Computed values

Within HISS, a sheet of I2OTa (C2/m, No. 12) (2 layers) is found to have an ionization potential of 5.90 eV.
Pb5S3Se3Sn (Cm, No. 8) was studied in DFT (PBEsol) (remark: doubtful: the gap is so narrow that the bands may be inverted), where its electron effective mass equals 0.14 m_e.
Fe5Rh3 (Im-3m) was studied in DFT (LDA), where its volume equals 12.2 Å³/atom.
Within r2SCANh, ordered Hg0.25Zn0.75Se (P3m1, No. 156) is found to have a calculated widest gap near the Fermi level of 1.271 eV and a calculated gap between filled and empty levels of 1.271 eV.
Within DFT (PBEsol), AgS2Sc5Se6 (R3m, No. 160) is found to have a formation energy of -1.54 eV/atom.
Within r2SCAN+rVV10, a CCrMo2N2(11-20) slab (P-6m2, No. 187) (4.2 Å film) is found to have a work function of 4.24 eV.
CoCu6Ni6Rh (Pm, No. 6) was studied in PET-OMat-S (machine-learned potential), where its bulk modulus equals 166 GPa.
Hf_Ga (q = 0) in ordered Hf2In0.5Ga0.5 (P4/mcc, No. 124) (24-atom cell) was studied in HISS, where its density of states within about 0.4 eV of the Fermi level equals 0.509 states/eV per atom.
Within GAM, a neutral Sb interstitial in In5GaP4Sb2 (Cm) (36-atom cell, from the pure elements) (remark: doubtful: it includes the strain energy of another functional's geometry) is found to have a formation energy of 2.97 eV.
Within hybrid DFT (HSE06), Ag3NaS4Zr (P-43m, No. 215) is found to have a volume of 25.9 Å³/atom.
VGeO4 (I41md) was studied in DFT (PBEsol), where its extinction coefficient at 589 nm equals 0.332 and its refractive index at 193 nm equals 2.204.
Within r2SCAN+rVV10, Pd_Ge (q = 0) (site 1 of 3) in Ge4La2Pd3Ti (P-4m2, No. 115) (30-atom cell) is found to have a density of states within about 0.4 eV of the Fermi level of 0.493 states/eV per atom.
Within hybrid DFT (HSE06), a neutral Ge vacancy in Hf4AuGeN2 (P-6m2) (32-atom cell, from the pure elements) (remark: doubtful: it includes the strain energy of another functional's geometry) is found to have a formation energy of 2.06 eV.
V_Pd (q = 0) (next to 4 Nb and 8 Pd) in NbPd6Zn (P4/mmm, No. 123) (32-atom cell) was studied in hybrid DFT (HSE06), where its density of states within about 0.4 eV of the Fermi level equals 0.230 states/eV per atom.
Within v2-sregTM, a neutral H interstitial in La2Pt2Au (P4/mbm) (30-atom cell) is found to have a density of states within about 0.4 eV of the Fermi level of 0.517 states/eV per atom.
Cu2O6PbSr3 (C2, No. 5) was studied in DFT (PBEsol), where its highest zone-centre vibration of the computed cell equals 516.3 cm⁻¹ and its largest spin moment on one atom equals 0.199 μB.
Hf substituting for Ta in Ta2Co (I4/mcm) (1 in 16) was studied in rev-vdW-DF2, where its density of states within about 0.4 eV of the Fermi level equals 0.932 states/eV per atom.
Within DFT (r2SCAN), Mo_Ta in C4Ta2Ti3 (C2/m, No. 12) (1 in 6) is found to have a lattice constant a of 10.19 Å, a lattice constant b of 3.098 Å, a lattice constant c of 7.515 Å, a mean distance from the doped site to its 4 nearest neighbours of 2.134 Å and a change in volume per atom of -0.751 %.
Ge_O in rhombohedral BaO3Ti (1 in 21) was studied in DFT (r2SCAN), where its net spin moment of the cell equals 2 μB and its largest spin moment on one atom equals 0.657 μB.
Ag_Ir in D019 Ir3Mo (1 in 18) was studied in DFT (r2SCAN), where its density of states within about 0.4 eV of the Fermi level equals 0.639 states/eV per atom.
N_i (q = 0) in ordered In0.75Ga0.25N (P-4m2, No. 115) (32-atom cell, from the pure elements) was studied in hybrid DFT (HSE06) (remark: doubtful: it includes the strain energy of another functional's geometry), where its formation energy equals 3.95 eV.
an Ag3BaSb2(110) slab (C2/m, No. 12) (13.2 Å film) was studied in hybrid DFT (HSE06), where its calculated band gap equals 0.00 eV.
ordered Ta0.625Nb0.375C (P4/mmm, No. 123) was studied in DFT (r2SCAN), where its lattice constant a equals 6.320 Å and its lattice constant c equals 4.470 Å.
Co_Pd (q = 0) in CoPdZr4 (P4/mcc, No. 124) (24-atom cell) was studied in DFT (r2SCAN), where its density of states within about 0.4 eV of the Fermi level equals 1.132 states/eV per atom.
Zr_Hf (site 2 of 3) in C6Hf3NbTa2 (P3m1, No. 156) (1 in 9) was studied in DFT (r2SCAN), where its density of states within about 0.4 eV of the Fermi level equals 0.239 states/eV per atom.
Zn4SnPbGe2As8 (C2) was studied in DFT (PBEsol), where its mean distance from Sn to its 4 nearest neighbours equals 2.619 Å and its mean distance from Pb to its 4 nearest neighbours equals 2.684 Å.
Within DFT (r2SCAN), InGa5P2As4 (Pmm2) is found to have a calculated widest gap near the Fermi level of 1.014 eV and a calculated gap between filled and empty levels of 1.014 eV.
a CdSn3Te4(110) slab (P4/mmm, No. 123) (9.3 Å film) was studied in DFT (r2SCAN), where its density of states within about 0.2 eV of the Fermi level equals 0.043 states/eV per atom.
Within DFT (PBEsol), an Al8Cu(110) slab (I4/mmm, No. 139) (11.9 Å film) is found to have a surface energy of 1.10 J/m2.
Within AM05, a (110) film of AgAuSc (about 7 Å thick, with Cu for the outermost Ag) is found to have a density of states within about 0.2 eV of the Fermi level of 0.694 states/eV per atom.
Within DFT (PBEsol), Se substituting for O (site 4 of 4) in BaH2O7Br2 (C2/c) (1 in 14) (remark: doubtful: this method may have relaxed the cell to another structure than the given one) is found to have a substitution energy of 2.35 eV.
Within DFT (r2SCAN), Ga2In6Sr (P4/mmm, No. 123) is found to have a lattice constant a of 4.566 Å and a lattice constant c of 11.04 Å.